Simulation summary

compound; system; theory; remark; distance from Li to C (the nearest C) [Å]; stretching force constant between Li and C (the nearest C) [eV/Å²]; distance from Li to C (the 2nd nearest C) [Å]; stretching force constant between Li and C (the 2nd nearest C) [eV/Å²]; distance from Li to C (the 3rd to 5th nearest C) [Å]; stretching force constant between Li and C (the 3rd to 5th nearest C) [eV/Å²]
cubic diamond (C); interstitial Li, q = -1; PBEsol; from a small supercell, whose images affect the defect strongly; 1.61; 17.0; 1.63; 16.6; 1.73; 10.3